KReO2F4 (#113)
functional: HSE06
computed least direct gap: 5.09 eV

Cu3(SeO3)2Cl2 (#12)
functional: r²SCAN+rVV10
largest atomic moment: 0.63 μB
magnetisation: 0.00 T

TlCuFe2S4 (#8)
functional: r2SCAN
magnetic moment: 0.00 μB per atom

perovskite KCoF3
functional: r²SCAN+U fit to orders
magnon bandwidth by the fit to orders: 33 meV
Curie-Weiss temperature by the fit to orders: -207 K
magnon speed by the fit to orders: 11.8 km/s
mean-field Néel temperature by the fit to orders: 193 K
observed: Curie-Weiss temperature = -125 K

Li5Yb2BiSb2 (#107)
functional: r²SCAN+rVV10
magnetic moment: 0.00 μB per atom

TcClF3 (#118), transition: Néel
functional: r²SCAN fit to orders
mean-field Néel temperature by the fit to orders: 198 K
Curie-Weiss temperature by the fit to orders: -258 K
magnon bandwidth by the fit to orders: 35 meV
magnon speed by the fit to orders: 12.3 km/s

HfTi2N2 (#71)
functional: r2SCAN
volume: 12.3 Å³ per atom

KCo2F6 (#8)
functional: r²SCAN+U
computed band gap: 0.46 eV